First-principles data

1. KNaCa2I2Br4 (space group Amm2, no. 38): TPSSh calculated band gap 4.46 eV